Calculated properties

PBEsol predicts that Hg3SeTe2 (I-4m2) (remark: doubtful) has a G_H of 13.22 GPa, an E_Hill of 36.11 GPa, a single-crystal elastic constant C11 of 68.15 GPa, a single-crystal elastic constant C12 of 27.71 GPa, a single-crystal elastic constant C13 of 39.45 GPa and a single-crystal elastic constant C33 of 53.71 GPa.
r2SCAN gives YCr3Fe4O12 (C2/m, No. 12) a largest on-site spin moment of 4.040 μB.